Computed values

At the PBEsol on HSE06 geometries level, an O vacancy (charge 0; 3.1 Å into the β-Ga2O3 from the interface; nearest its centre are Ga at 1.5 Å, Ga at 2.0 Å and Ga at 2.1 Å) in a stack of amorphous Al2O3 on β-Ga2O3(-201) (remark: atoms' shifts narrowly missed their lab check; one small model of the interface; the glass has partly ordered) shows a defect-induced initial-state Ga 2p core-level shift for one atom 1.5 Å from the defect center of -0.09 eV, a defect-induced initial-state Ga 2p core-level shift for one atom 2.0 Å from the defect center of 0.46 eV, a defect-induced initial-state Ga 2p core-level shift for one atom 2.1 Å from the defect center of 0.47 eV, a defect-induced initial-state O 1s core-level shift for one atom 2.6 Å from the defect center of 0.41 eV, a mean defect-induced chemical shift of the oxygen 1s binding energy (initial state, 3 atoms at 2.8 Å from the defect centre) of 0.21 eV and an initial-state O 1s BE shift due to the defect for the atom with the lower of 2 distinct values 2.9 Å from its center of -0.22 eV.
According to PBEsol on HSE06 geometries, a Ga dangling bond (backed by two As and one O) (charge -1; 0.1 Å into the GaAs from the interface; nearest its centre are Ga at 0.0 Å, O at 2.1 Å and As at 2.6 Å) in a stack of Al2O3 on Ga-terminated GaAs(001) (remark: atoms' shifts narrowly missed their lab check; one small model of the interface) has a defect-induced initial-state Ga 2p core-level shift for one atom 3.8 Å from the defect center of -0.27 eV, a defect-induced initial-state Al 2p core-level shift for one atom 3.8 Å from the defect center of -0.14 eV, a defect-induced initial-state O 1s core-level shift for one atom 3.9 Å from the defect center of -0.20 eV and a defect-induced initial-state Al 2p core-level shift for one atom 4.0 Å from the defect center of -0.14 eV.
At the PBEsol on HSE06 geometries level, interstitial H (charge +1; 5.4 Å into the GaN from the interface at the N face (000-1) of GaN; nearest its centre are H at 0.0 Å, N at 1.0 Å and Ga at 1.9 Å) in a stack of Al2SiO5 on GaN(0001) (remark: atoms' shifts narrowly missed their lab check; one small model of the interface) shows a defect-induced initial-state Ga 2p core-level shift for one atom 3.4 Å from the defect center of 0.36 eV and a defect-induced initial-state N 1s core-level shift for one atom 3.4 Å from the defect center of 0.33 eV.